{"formula": "amorphous InGaZnO4 surface at a coverage of 6.9 OH per nm²", "case": "surface O atom (bonded to Ga, and to Si of the adsorbate; 0.6 Å below the adsorbate-free surface's top heavy atom) beside the adsorbed product of the step O-H* + Si(OEt)4 → O-Si(OEt)3* + EtOH, surface coverage 0.86 nm⁻²", "xc": "r2SCAN+rVV10", "remark": "one small patch, and a learned potential made the glass; the surface is metastable, as it has a lower form; the product may have lower forms", "bond length O-Ga [Å]": 1.82, "bond length O-Si (to the adsorbate) [Å]": 1.60}